Calculated properties

orthorhombic Ca3SbAs (space group Pmmn, orthorhombic)
functional: HSE06 + spin-orbit coupling
Seebeck coefficient α at 600 K without doping: -94 uV/K

hexagonal W3MoTe8 (space group P-6m2, hexagonal)
functional: r²SCAN + spin-orbit coupling
remark: The undoped crystal's own electrons and holes change the coefficient by 10 μV/K or more up to 10¹⁸ per cm³ at 600 K and up to 10¹⁹ at 900 K, and the second set's often at heavier doping and lower temperature too. Those values hang on the gap, and on giving electrons and holes the same relaxation time. r2SCAN usually makes a gap too narrow
S_a (undoped, 900 K): 9 uV/K

trigonal AgCu(BF4)2 (space group P-3m1, trigonal)
functional: r²SCAN + spin-orbit coupling
remark: The undoped crystal's own electrons and holes change the coefficient by 10 μV/K or more up to 10¹⁹ per cm³ at 600 K and up to 10²⁰ at 900 K, and the second set's often at heavier doping and lower temperature too. Those values, of which some even have their sign reversed, hang on the gap, and on giving electrons and holes the same relaxation time. r2SCAN usually makes a gap too narrow. HSE06 gives these bands a gap of 3.28 eV; The holes are so heavy that they may hop rather than move in bands, which the calculation assumes
Seebeck coefficient α at 600 K without doping: -890 uV/K

lisiguangite (BiCuPtS3)
functional: r²SCAN + spin-orbit coupling
remark: The undoped crystal's own electrons and holes change the coefficient by 10 μV/K or more up to 10¹⁹ per cm³ at 600 K and up to 10²⁰ at 900 K, and the second set's often at heavier doping and lower temperature too. Those values, of which some even have their sign reversed, hang on the gap, and on giving electrons and holes the same relaxation time. r2SCAN usually makes a gap too narrow
S_a (undoped, 600 K): -33 uV/K
S_a (undoped, 900 K): -3 uV/K
thermoelectric power of the undoped crystal parallel to the b axis at 300 K: -34 uV/K
thermoelectric power of the undoped crystal parallel to the b axis at 600 K: -1 uV/K
thermoelectric power of the undoped crystal parallel to the b axis at 900 K: 8 uV/K

orthorhombic LaScS3 (space group Pnma, orthorhombic)
functional: r²SCAN + spin-orbit coupling
thermoelectric power of the undoped crystal parallel to the b axis at 900 K: 514 uV/K
undoped thermopower at 900 K with ∇T along c: 316 uV/K

Ba2TeSe3 (space group Immm)
functional: r²SCAN + spin-orbit coupling
remark: The undoped crystal's own electrons and holes change the coefficient by 10 μV/K or more up to 10²¹ per cm³ at 300 K, up to 10²¹ at 600 K and up to 10²¹ at 900 K, and the second set's often at heavier doping and lower temperature too. Those values, of which some even have their sign reversed, hang on the overlap, and on giving electrons and holes the same relaxation time. r2SCAN can close a real gap. HSE06 gives these bands no gap
Seebeck coefficient α at 300 K without doping: -1 uV/K

alpha-FeP4
functional: r²SCAN + spin-orbit coupling
remark: The undoped crystal's own electrons and holes change the coefficient by 10 μV/K or more up to 10¹⁸ per cm³ at 900 K, and the second set's often at heavier doping and lower temperature too. Those values hang on the gap, and on giving electrons and holes the same relaxation time. r2SCAN usually makes a gap too narrow
Seebeck coefficient α at 600 K without doping: -276 uV/K

orthorhombic LaTe3 (space group Cmcm, orthorhombic)
functional: r²SCAN + spin-orbit coupling
remark: The undoped crystal's own electrons and holes change the coefficient by 10 μV/K or more up to 10²¹ per cm³ at 300 K, up to 10²¹ at 600 K and up to 10²¹ at 900 K, and the second set's often at heavier doping and lower temperature too. Those values, of which some even have their sign reversed, hang on the overlap, and on giving electrons and holes the same relaxation time. r2SCAN can close a real gap. HSE06 gives these bands no gap
undoped thermopower at 600 K with ∇T along c: -4 uV/K
undoped thermopower at 900 K with ∇T along c: -6 uV/K

Li4Ba3Sn8 (space group C2/m)
functional: HSE06 + spin-orbit coupling
intrinsic S at T = 300 K along the principal axis with the second-largest σ: -15 uV/K
intrinsic S at T = 600 K along the principal axis with the second-largest σ: -20 uV/K
intrinsic S at T = 900 K along the principal axis with the second-largest σ: -12 uV/K

monoclinic Ba3Ca2Si2N6 (space group C2/c, monoclinic)
functional: r²SCAN + spin-orbit coupling
intrinsic S(900 K) along the σ_max axis: -674 uV/K
intrinsic S at T = 900 K along the principal axis with the second-largest σ: -777 uV/K
thermopower S at 900 K (undoped, direction of third-highest electrical conductivity): -900 uV/K

tetragonal Sr2Ca2Bi2S (space group I4/mmm, tetragonal)
functional: HSE06 + spin-orbit coupling
S_a (undoped, 600 K): -294 uV/K
S_a (undoped, 900 K): -167 uV/K

rhombohedral Rb5InPb8 (space group R-3m, rhombohedral)
functional: HSE06 + spin-orbit coupling
S_a (undoped, 900 K): -28 uV/K
undoped thermopower at 900 K with ∇T along c: -102 uV/K

orthorhombic ScInS3 (space group Cmc2_1, orthorhombic)
functional: r²SCAN + spin-orbit coupling
S_a (undoped, 900 K): -154 uV/K
thermoelectric power of the undoped crystal parallel to the b axis at 900 K: 1124 uV/K
undoped thermopower at 900 K with ∇T along c: -320 uV/K

monoclinic AgCuZrTe3 (space group C2/m, monoclinic)
functional: r²SCAN + spin-orbit coupling
remark: The undoped crystal's own electrons and holes change the coefficient by 10 μV/K or more up to 10¹⁸ per cm³ at 300 K, up to 10¹⁹ at 600 K and up to 10²⁰ at 900 K, and the second set's often at heavier doping and lower temperature too. Those values hang on the gap, and on giving electrons and holes the same relaxation time. r2SCAN usually makes a gap too narrow. HSE06 gives these bands a gap of 0.54 eV
intrinsic S(300 K) along the σ_max axis: 46 uV/K
intrinsic S(600 K) along the σ_max axis: -16 uV/K

monoclinic BiRe2O6 (space group C2/c, monoclinic)
functional: HSE06 + spin-orbit coupling
intrinsic S(300 K) along the σ_max axis: -8 uV/K
intrinsic S(600 K) along the σ_max axis: -5 uV/K
intrinsic S(900 K) along the σ_max axis: 2 uV/K
intrinsic S at T = 300 K along the principal axis with the second-largest σ: -19 uV/K
intrinsic S at T = 900 K along the principal axis with the second-largest σ: -18 uV/K

monoclinic SrSn3Se4 (space group Pm, monoclinic)
functional: HSE06 + spin-orbit coupling
intrinsic S at T = 900 K along the principal axis with the second-largest σ: -5 uV/K